According to r2SCAN, wurtzite GaN with B on 8.33% of the cation sites (stress-free, one quasi-random Ga44B4N48 cell, single domain) (remark: not checked against measurements) has a stress-form piezoelectric constant (e33) of 0.51 C/m², a stress-form piezoelectric constant (e31) of -0.35 C/m², a stress-form piezoelectric constant (e15) of -0.23 C/m² and an e31,f piezoelectric coefficient of a substrate-clamped film of -0.47 C/m².
According to r2SCAN, wurtzite AlN containing 27.1 at.% scandium relative to total cations ((0001) film, ε<sub>xx</sub> = ε<sub>yy</sub> = -1%, single SQS cell (Al<sub>35</sub>Sc<sub>13</sub>N<sub>48</sub>), single ferroelectric domain) (remark: not checked against measurements) has a stress-form piezoelectric constant (e33) of 1.86 C/m², a stress-form piezoelectric constant (e31) of -0.72 C/m², a stress-form piezoelectric constant (e15) of -0.32 C/m² and an e31,f piezoelectric coefficient of a substrate-clamped film of -1.61 C/m².
According to r²SCAN+rVV10, Lu,Ta-codoped polar orthorhombic HfO<sub>2</sub> (Pca2₁) with 6.25% Lu and 6.25% Ta on the cation sites (stress-free, one Hf<sub>28</sub>Lu<sub>2</sub>Ta<sub>2</sub>O<sub>64</sub> SQS, monodomain, 1 = long axis, 3 = polarization direction with fluorite as the nonpolar reference) (remark: not checked against measurements) has a stress-form piezoelectric constant (e33) of -1.39 C/m², a stress-form piezoelectric constant (e31) of -1.63 C/m², a stress-form piezoelectric constant (e32) of -1.43 C/m², a stress-form piezoelectric constant (e15) of -0.23 C/m² and a stress-form piezoelectric constant (e24) of 0.66 C/m².
At the PBEsol level, wurtzite GaN co-doped with Mg (16.7% of cation sites) and Hf (16.7% of cation sites) ((0001) film, ε<sub>xx</sub> = ε<sub>yy</sub> = -2%, single SQS cell (Ga<sub>32</sub>Mg<sub>8</sub>Hf<sub>8</sub>N<sub>48</sub>), single ferroelectric domain) (remark: not checked against measurements) shows a stress-form piezoelectric constant (e33) of 1.02 C/m², a stress-form piezoelectric constant (e31) of -0.62 C/m², a stress-form piezoelectric constant (e15) of -0.40 C/m² and an e31,f piezoelectric coefficient of a substrate-clamped film of -1.03 C/m².
According to PBEsol, o-HfO<sub>2</sub> (Pca2₁, polar) (biaxially strained (0%) (001) film, monodomain state, direction 1 the long axis and direction 3 the polar axis, with P measured from fluorite) (remark: not checked against measurements) has a stress-form piezoelectric constant (e33) of -1.34 C/m², a stress-form piezoelectric constant (e31) of -1.53 C/m², a stress-form piezoelectric constant (e32) of -1.40 C/m², a stress-form piezoelectric constant (e15) of -0.23 C/m² and a stress-form piezoelectric constant (e24) of 0.68 C/m².
According to PBEsol, wurtzite AlN co-doped with Li (8.33% of cation sites) and Ta (8.33% of cation sites) (cell and ions relaxed to zero stress, one Al<sub>40</sub>Li<sub>4</sub>Ta<sub>4</sub>N<sub>48</sub> SQS cell, single ferroelectric domain) (remark: not checked against measurements) has a stress-form piezoelectric constant (e33) of 2.39 C/m², a stress-form piezoelectric constant (e31) of -0.70 C/m², a stress-form piezoelectric constant (e15) of -0.27 C/m² and an e31,f piezoelectric coefficient of a substrate-clamped film of -1.91 C/m².
At the PBEsol level, wurtzite AlN alloyed with Ca at 2.08% of the metal sites and O at 2.08% of the non-metal sites (cell and ions relaxed to zero stress, one Al<sub>47</sub>CaN<sub>47</sub>O SQS cell, single ferroelectric domain) (remark: not checked against measurements) shows a stress-form piezoelectric constant (e33) of 1.63 C/m², a stress-form piezoelectric constant (e31) of -0.65 C/m², a stress-form piezoelectric constant (e15) of -0.35 C/m² and an e31,f piezoelectric coefficient of a substrate-clamped film of -1.17 C/m².
According to LDA, wurtzite AlN containing 33.3 at.% yttrium relative to total cations ((0001) film, ε<sub>xx</sub> = ε<sub>yy</sub> = +1%, single SQS cell (Al<sub>32</sub>Y<sub>16</sub>N<sub>48</sub>), single ferroelectric domain) (remark: not checked against measurements) has a stress-form piezoelectric constant (e33) of 2.48 C/m², a stress-form piezoelectric constant (e31) of -0.80 C/m², a stress-form piezoelectric constant (e15) of -0.36 C/m² and an e31,f piezoelectric coefficient of a substrate-clamped film of -2.27 C/m².
According to PBEsol, wurtzite Al<sub>0.67</sub>Sc<sub>0.33</sub>N alloyed with Ca at 4.17% of the metal sites and O at 4.17% of the non-metal sites (cell and ions relaxed to zero stress, one Al<sub>30</sub>Sc<sub>16</sub>Ca<sub>2</sub>N<sub>46</sub>O<sub>2</sub> SQS cell, single ferroelectric domain) (remark: not checked against measurements) has a stress-form piezoelectric constant (e33) of 3.09 C/m², a stress-form piezoelectric constant (e31) of -0.83 C/m², a stress-form piezoelectric constant (e15) of -0.24 C/m² and an e31,f piezoelectric coefficient of a substrate-clamped film of -3.32 C/m².
At the r2SCAN level, wurtzite GaN containing 16.7 at.% lanthanum relative to total cations ((0001) film, ε<sub>xx</sub> = ε<sub>yy</sub> = +3%, single SQS cell (Ga<sub>40</sub>La<sub>8</sub>N<sub>48</sub>), single ferroelectric domain) (remark: not checked against measurements) shows a stress-form piezoelectric constant (e33) of 1.21 C/m², a stress-form piezoelectric constant (e31) of -0.24 C/m², a stress-form piezoelectric constant (e15) of -0.24 C/m² and an e31,f piezoelectric coefficient of a substrate-clamped film of -0.65 C/m².
At the PBEsol level, polar orthorhombic (Pca21) ZrO2 with Al on 6.25% of the cation sites and compensating vacancies on 1.56% of the O sites ((001) film at +1% biaxial strain, one quasi-random Zr30Al2O63 cell, single domain, axis 1 the long one and 3 along the polarization as counted from fluorite) (remark: not checked against measurements) shows a stress-form piezoelectric constant (e33) of -1.41 C/m², a stress-form piezoelectric constant (e31) of -1.37 C/m², a stress-form piezoelectric constant (e32) of -1.79 C/m², a stress-form piezoelectric constant (e15) of -0.24 C/m² and a stress-form piezoelectric constant (e24) of 1.08 C/m².
At the r²SCAN+rVV10 level, wurtzite ZnO with Mg on 50% of the cation sites ((0001) film at +3% biaxial strain, one quasi-random Zn24Mg24O48 cell, single domain) (remark: not checked against measurements) shows a stress-form piezoelectric constant (e33) of 2.62 C/m², a stress-form piezoelectric constant (e31) of -0.64 C/m², a stress-form piezoelectric constant (e15) of -0.31 C/m² and an e31,f piezoelectric coefficient of a substrate-clamped film of -4.29 C/m².
At the r2SCAN level, wurtzite GaN with Lu on 33.3% of the cation sites ((0001) film at -3% biaxial strain, one quasi-random Ga32Lu16N48 cell, single domain) (remark: not checked against measurements) shows a stress-form piezoelectric constant (e33) of 0.81 C/m², a stress-form piezoelectric constant (e31) of -0.61 C/m², a stress-form piezoelectric constant (e15) of -0.49 C/m² and an e31,f piezoelectric coefficient of a substrate-clamped film of -0.97 C/m².
At the r²SCAN+rVV10 level, wurtzite Al0.67Sc0.33N with La on 16.7% of the cation sites ((0001) film at +3% biaxial strain, one quasi-random Al24Sc16La8N48 cell, single domain) (remark: not checked against measurements) shows a stress-form piezoelectric constant (e33) of 2.64 C/m², a stress-form piezoelectric constant (e31) of -0.57 C/m², a stress-form piezoelectric constant (e15) of -0.29 C/m² and an e31,f piezoelectric coefficient of a substrate-clamped film of -2.28 C/m².
According to r²SCAN+rVV10, wurtzite AlN containing 50 at.% scandium relative to total cations ((0001) film, ε<sub>xx</sub> = ε<sub>yy</sub> = -2%, single SQS cell (Al<sub>24</sub>Sc<sub>24</sub>N<sub>48</sub>), single ferroelectric domain) (remark: not checked against measurements) has a stress-form piezoelectric constant (e33) of 2.84 C/m², a stress-form piezoelectric constant (e31) of -0.82 C/m², a stress-form piezoelectric constant (e15) of -0.24 C/m² and an e31,f piezoelectric coefficient of a substrate-clamped film of -3.30 C/m².
At the r²SCAN+rVV10 level, Gd,Nb-codoped polar orthorhombic ZrO<sub>2</sub> (Pca2₁) with 3.12% Gd and 3.12% Nb on the cation sites (stress-free, one Zr<sub>30</sub>GdNbO<sub>64</sub> SQS, monodomain, 1 = long axis, 3 = polarization direction with fluorite as the nonpolar reference) (remark: not checked against measurements) shows a stress-form piezoelectric constant (e33) of -1.74 C/m², a stress-form piezoelectric constant (e31) of -1.87 C/m², a stress-form piezoelectric constant (e32) of -1.97 C/m², a stress-form piezoelectric constant (e15) of -0.27 C/m² and a stress-form piezoelectric constant (e24) of 0.77 C/m².
According to r²SCAN+rVV10, wurtzite GaN co-doped with Sr (12.5% of cation sites) and Zr (12.5% of cation sites) (cell and ions relaxed to zero stress, one Ga<sub>36</sub>Sr<sub>6</sub>Zr<sub>6</sub>N<sub>48</sub> SQS cell, single ferroelectric domain) (remark: not checked against measurements) has a stress-form piezoelectric constant (e33) of 0.97 C/m², a stress-form piezoelectric constant (e31) of -0.47 C/m², a stress-form piezoelectric constant (e15) of -0.31 C/m² and an e31,f piezoelectric coefficient of a substrate-clamped film of -0.88 C/m².
According to r2SCAN, o-ZrO<sub>2</sub> (Pca2₁, polar) (biaxially strained (+1%) (111) film, monodomain state, direction 1 the long axis and direction 3 the polar axis, with P measured from fluorite) (remark: not checked against measurements) has a stress-form piezoelectric constant (e33) of -1.44 C/m², a stress-form piezoelectric constant (e31) of -2.37 C/m², a stress-form piezoelectric constant (e32) of -1.98 C/m², a stress-form piezoelectric constant (e15) of -0.39 C/m² and a stress-form piezoelectric constant (e24) of 0.74 C/m².
At the LDA level, vacancy-compensated Ba-doped Pca2₁ HfO<sub>2</sub>, Ba on 3.12% of cation sites and vacancies on 1.56% of O sites (biaxially strained (-3%) (001) film, one Hf<sub>31</sub>BaO<sub>63</sub> special quasi-random supercell, monodomain state, direction 1 the long axis and direction 3 the polar axis, with P measured from fluorite) (remark: not checked against measurements; functionals disagree widely) shows a stress-form piezoelectric constant (e33) of -0.81 C/m².
At the PBEsol level, Hf<sub>0.5</sub>Zr<sub>0.5</sub>O<sub>2</sub>:Ce (Pca2₁, Ce on 9.38% of cation sites) (stress-free, one Zr<sub>15</sub>Hf<sub>14</sub>Ce<sub>3</sub>O<sub>64</sub> SQS, monodomain, 1 = long axis, 3 = polarization direction with fluorite as the nonpolar reference) (remark: not checked against measurements) shows a stress-form piezoelectric constant (e33) of -1.53 C/m², a stress-form piezoelectric constant (e31) of -1.40 C/m², a stress-form piezoelectric constant (e32) of -1.49 C/m², a stress-form piezoelectric constant (e15) of -0.18 C/m² and a stress-form piezoelectric constant (e24) of 0.73 C/m².
According to PBEsol, vacancy-compensated Cd-doped Pca2₁ HfO<sub>2</sub>, Cd on 6.25% of cation sites and vacancies on 3.12% of O sites (stress-free, one Hf<sub>30</sub>Cd<sub>2</sub>O<sub>62</sub> SQS, monodomain, 1 = long axis, 3 = polarization direction with fluorite as the nonpolar reference) (remark: not checked against measurements) has a stress-form piezoelectric constant (e33) of -1.07 C/m², a stress-form piezoelectric constant (e31) of -1.18 C/m², a stress-form piezoelectric constant (e32) of -1.31 C/m², a stress-form piezoelectric constant (e15) of -0.13 C/m² and a stress-form piezoelectric constant (e24) of 0.54 C/m².
At the HSE06 level, wurtzite GaN co-doped with Mg (16.7% of cation sites) and Ti (16.7% of cation sites) (cell and ions relaxed to zero stress, one Ga<sub>32</sub>Mg<sub>8</sub>Ti<sub>8</sub>N<sub>48</sub> SQS cell, single ferroelectric domain) (remark: not checked against measurements) shows a stress-form piezoelectric constant (e33) of 1.08 C/m², a stress-form piezoelectric constant (e31) of -0.40 C/m², a stress-form piezoelectric constant (e15) of -0.21 C/m² and an e31,f piezoelectric coefficient of a substrate-clamped film of -0.80 C/m².
According to HSE06, wurtzite Al<sub>0.67</sub>Sc<sub>0.33</sub>N with 4.17% of the anions replaced by As (cell and ions relaxed to zero stress, one Al<sub>32</sub>Sc<sub>16</sub>N<sub>46</sub>As<sub>2</sub> SQS cell, single ferroelectric domain) (remark: not checked against measurements) has a stress-form piezoelectric constant (e33) of 2.01 C/m², a stress-form piezoelectric constant (e31) of -0.59 C/m², a stress-form piezoelectric constant (e15) of -0.25 C/m² and an e31,f piezoelectric coefficient of a substrate-clamped film of -1.58 C/m².
According to r²SCAN+rVV10, polar orthorhombic (Pca21) Hf0.5Zr0.5O2 with La on 6.25% of the cation sites, compensating vacancies on 1.56% of the O sites and uncompensated vacancies on 1.56% of the O sites (stress-free, one quasi-random Hf15Zr15La2O62 cell, single domain, axis 1 the long one and 3 along the polarization as counted from fluorite) (remark: not checked against measurements; the gap is narrow, which makes responses unsure) has a stress-form piezoelectric constant (e33) of -1.64 C/m², a stress-form piezoelectric constant (e31) of -1.56 C/m², a stress-form piezoelectric constant (e32) of -1.77 C/m², a stress-form piezoelectric constant (e15) of -0.26 C/m² and a stress-form piezoelectric constant (e24) of 0.59 C/m².
At the PBEsol level, ferroelectric orthorhombic (Pca2_1) Hf<sub>0.75</sub>Zr<sub>0.25</sub>O<sub>2</sub> with 1.56% uncompensated oxygen vacancies (per O site) (stress-free, one Hf<sub>24</sub>Zr<sub>8</sub>O<sub>63</sub> SQS, monodomain, 1 = long axis, 3 = polarization direction with fluorite as the nonpolar reference) (remark: not checked against measurements) shows a stress-form piezoelectric constant (e33) of -1.54 C/m², a stress-form piezoelectric constant (e31) of -1.46 C/m², a stress-form piezoelectric constant (e32) of -1.47 C/m², a stress-form piezoelectric constant (e15) of -0.22 C/m² and a stress-form piezoelectric constant (e24) of 0.71 C/m².
According to r²SCAN+rVV10, the ferroelectric orthorhombic phase of HfO<sub>2</sub> with 25% Zr on cation sites, the dopants filling neighbouring cation layers perpendicular to [010] one after another (mechanically free, Hf<sub>24</sub>Zr<sub>8</sub>O<sub>64</sub> cell, monodomain, long axis as 1, polarization as 3, sign of P taken from the fluorite reference) (remark: not checked against measurements) has a stress-form piezoelectric constant (e33) of -1.47 C/m², a stress-form piezoelectric constant (e31) of -1.58 C/m², a stress-form piezoelectric constant (e32) of -1.54 C/m², a stress-form piezoelectric constant (e15) of -0.23 C/m² and a stress-form piezoelectric constant (e24) of 0.66 C/m².
At the PBEsol level, wurtzite GaN co-doped with Zn (25% of cation sites) and Nb (12.5% of cation sites) (cell and ions relaxed to zero stress, one Ga<sub>30</sub>Zn<sub>12</sub>Nb<sub>6</sub>N<sub>48</sub> SQS cell, single ferroelectric domain) (remark: not checked against measurements) shows a stress-form piezoelectric constant (e33) of 1.08 C/m², a stress-form piezoelectric constant (e31) of -0.40 C/m², a stress-form piezoelectric constant (e15) of -0.21 C/m² and an e31,f piezoelectric coefficient of a substrate-clamped film of -0.78 C/m².
According to r²SCAN+rVV10, wurtzite AlN co-doped with Ca (16.7% of cation sites) and Zr (16.7% of cation sites) ((0001) film, ε<sub>xx</sub> = ε<sub>yy</sub> = 0%, single SQS cell (Al<sub>32</sub>Ca<sub>8</sub>Zr<sub>8</sub>N<sub>48</sub>), single ferroelectric domain) (remark: not checked against measurements) has a stress-form piezoelectric constant (e33) of 1.80 C/m², a stress-form piezoelectric constant (e31) of -0.75 C/m², a stress-form piezoelectric constant (e15) of -0.33 C/m² and an e31,f piezoelectric coefficient of a substrate-clamped film of -1.70 C/m².
According to HSE06, wurtzite AlN co-doped with Mg (4.17% of cation sites) and Zr (4.17% of cation sites) (cell and ions relaxed to zero stress, one Al<sub>44</sub>Mg<sub>2</sub>Zr<sub>2</sub>N<sub>48</sub> SQS cell, single ferroelectric domain) (remark: not checked against measurements) has a stress-form piezoelectric constant (e33) of 1.75 C/m², a stress-form piezoelectric constant (e31) of -0.63 C/m², a stress-form piezoelectric constant (e15) of -0.32 C/m² and an e31,f piezoelectric coefficient of a substrate-clamped film of -1.23 C/m².
At the PBEsol level, wurtzite Al<sub>0.67</sub>Sc<sub>0.33</sub>N co-doped with Ca (2.08% of cation sites) and Ti (2.08% of cation sites) (cell and ions relaxed to zero stress, one Al<sub>30</sub>Sc<sub>16</sub>TiCaN<sub>48</sub> SQS cell, single ferroelectric domain) (remark: not checked against measurements) shows a stress-form piezoelectric constant (e33) of 2.80 C/m², a stress-form piezoelectric constant (e31) of -0.73 C/m², a stress-form piezoelectric constant (e15) of -0.25 C/m² and an e31,f piezoelectric coefficient of a substrate-clamped film of -2.86 C/m².
At the LDA level, polar orthorhombic (Pca21) ZrO2 with Ce on 6.25% of the cation sites ((111) film at +1% biaxial strain, one quasi-random Zr30Ce2O64 cell, single domain, axis 1 the long one and 3 along the polarization as counted from fluorite) (remark: not checked against measurements) shows a stress-form piezoelectric constant (e33) of -1.68 C/m², a stress-form piezoelectric constant (e31) of -1.31 C/m², a stress-form piezoelectric constant (e32) of -1.69 C/m², a stress-form piezoelectric constant (e15) of -0.16 C/m² and a stress-form piezoelectric constant (e24) of 0.80 C/m².
At the PBEsol level, vacancy-compensated Ca-doped Pca2₁ HfO<sub>2</sub>, Ca on 9.38% of cation sites and vacancies on 4.69% of O sites (stress-free, one Hf<sub>29</sub>Ca<sub>3</sub>O<sub>61</sub> SQS, monodomain, 1 = long axis, 3 = polarization direction with fluorite as the nonpolar reference) (remark: not checked against measurements; the polar phase is strongly distorted; a more distorted form of the stress-free polar phase is lower) shows a stress-form piezoelectric constant (e33) of -0.33 C/m², a stress-form piezoelectric constant (e31) of 0.45 C/m², a stress-form piezoelectric constant (e32) of -1.10 C/m², a stress-form piezoelectric constant (e15) of 0.32 C/m² and a stress-form piezoelectric constant (e24) of 0.57 C/m².